First-principles data

When C7H17Cl2F3N2O4Pt (P-1) is calculated with r2SCAN+rVV10, the heat of formation is -0.6 eV per atom.

We ran r2SCAN+rVV10 on C19H16O (Cc) and found that its heat of formation is 0.0 eV per atom.

When Ca3In2Si3O12 (Ia-3d) is calculated with r2SCAN shifted to the HSE06 gap, the direct absorption edge (α = 10 μm⁻¹) is 6.89 eV, the absorption coefficient at 589 nm from direct transitions is 0.00 per μm and the ideal solar cell efficiency for a 0.5 μm thick absorber with direct absorption only is 0.0 %.

When ScZr2Cu2 (P4/mbm) is calculated with r²SCAN, the spectral extent of optical hyperbolicity is 0.00 eV and the mean interband ε″ (800–2500 nm) is 51.

We ran r²SCAN on SrGaF6 (Fm-3m) and found that its ε1 at 633 nm is 1.5 and its dielectric loss factor ε″ at 633 nm wavelength is 0.01.

We ran r²SCAN on CaYSe2F (P4/nmm) and found that its average Ca Bader charge is 1.64 e, its average Y Bader charge is 1.93 e, its average Se Bader charge is -1.35 e and its average F Bader charge is -0.86 e.

When Y6WBi2 (P-62m) is calculated with r2SCAN+rVV10, the resistivity–mean free path product along the worst axis is 42.5 ×10⁻¹⁶ Ω m² and the current spin polarisation P is -10 %.

When Sr2Ir4GaSn3 (P-4m2) is calculated with r²SCAN, the minimum iridium–gallium bond distance d_min is 2.61 Å, the minimum iridium–tin bond distance d_min is 2.61 Å and the minimum strontium–tin bond distance d_min is 3.40 Å.

We ran r²SCAN on SrInGa (C2/m) and found that its Vzz at the Sr nucleus is 2.21 ×10²¹ V/m², its EFG asymmetry parameter η at the Sr site is 0.09, its Sr quadrupolar coupling constant CQ (absolute value) is 16.3 MHz, its max. NQR freq. (Sr) is 2.72 MHz, its Vzz at the In nucleus is -3.36 ×10²¹ V/m² and its EFG asymmetry parameter η at the In site is 0.52.

When Ir-193 Moessbauer spectrometry of Sc3Ir (Cmcm) is calculated with r²SCAN, the Ir isomer shift δ (vs. Ir metal) is 2.77 mm/s.

We ran r2SCAN+rVV10 on Cs2EuNb6Br18 (R-3) and found that its minimum niobium–bromine bond distance d_min is 2.60 Å, its minimum europium–bromine bond distance d_min is 2.98 Å and its minimum cesium–bromine bond distance d_min is 3.62 Å.

We ran r²SCAN on Zr6Ni2N (C2/m) and found that its bulk elastic modulus is 128 GPa.

We ran r2SCAN+rVV10 on CsCuPaSe3 (Cmcm) and found that its Vzz at the Cs nucleus is 5.58 ×10²¹ V/m², its EFG asymmetry parameter η at the Cs site is 0.80, its Cs quadrupolar coupling constant CQ (absolute value) is 0.463 MHz, its max. NQR freq. (Cs) is 0.092 MHz, its Vzz at the Cu nucleus is 0.33 ×10²¹ V/m² and its EFG asymmetry parameter η at the Cu site is 0.57.

When UIrSi (Pnma) is calculated with r²SCAN, the number of 6d electrons per uranium atom in filled states is 2.8, the occupied U 6d band centre relative to EF is -3.49 eV, the number of 5f electrons per uranium atom in filled states is 2.9, the occupied U 5f band centre relative to EF is -1.00 eV, the number of 5d electrons per iridium atom in filled states is 7.8 and the occupied Ir 5d band centre relative to EF is -3.46 eV.

When Cs2FeCrS4 (Fddd) is calculated with r2SCAN+rVV10, the linear pressure coefficient of Eg is -24.5 meV/GPa, the calculated derivative of the band gap with respect to ln V is 0.48 eV, the calculated direct band gap deformation potential ∂Eg,dir/∂ln V is 0.94 eV, the volume dependence of the magnetic moment, ∂ln m/∂ln V is 0.32 and the hydrostatic bulk modulus is 19.7 GPa.

We ran r²SCAN on Ba2Pt3AuSn4 (P-4m2) and found that its plasma frequency is 4.20 eV, its r.m.s. Fermi speed is 5.85 ×10⁵ m/s, its resistivity–mean free path product (ρλ) is 17.4 ×10⁻¹⁶ Ω m², its plasma frequency along the direction where it is lowest is 3.14 eV, its maximum plasma frequency is 4.64 eV and its resistivity–mean free path product along the best axis is 13.7 ×10⁻¹⁶ Ω m².